{"formula": "LaCl3(10-10)", "case": "reaction La(OH)2* + Cl* → La vacancy + LaCl(OH)2(g) at a top La atom (originally bonded to 8 Cl), 1.96 nm² cell", "xc": "r2SCAN+rVV10", "remark": "not checked against measurements", "desorption energy of the volatile etch product [eV]": 5.53}